Simulation summary

Crystal	Symmetry	Case	Functional	Remark	Result
Mg5Zr2Ta2	Immm	-	HSEsol	-	volume per atom 21.0 Å^3/atom
Al3InAsSb3	Cm	-	HSE06	doubtful: it includes the strain energy of another functional's geometry	excess enthalpy over a mechanical mixture of I-42m In4AsSb3 and I-42m Al4AsSb3 2.988 meV atom⁻¹
VMo2B2 (101)	P4/mbm	film 6.9 angstroms in thickness	PBEsol	-	specific surface energy 3.89 J/m^2
Ca2PdAl3	R-3m	Ga substituting for Al, 1 in 12	PBEsol	-	electronic density of states near the Fermi level (within about 0.4 eV) 0.484 states/eV per atom
BaCaPb (001)	Pnma	film 9.6 angstroms in thickness	HSE06	-	ionization potential (IP) 2.48 eV
Rh3NiB2	C2/m	(100) surface, 5.5 Å film	HSE06	doubtful: it includes the strain energy of another functional's geometry	specific surface energy 2.43 J/m^2
YAgAl (11-20)	P-6m2	film 11.4 angstroms in thickness	r2SCAN+D3(BJ)-ATM	doubtful: the cells may differ in a second way, such as a distortion that only some of them made, so their differences needn't come from the stated change	specific surface energy 1.48 J/m^2
rhombohedral Al4C3	-	Re-for-Al substitution (4-fold site), substitution level 1/28	PBEsol	-	ΔE_sub 3.84 eV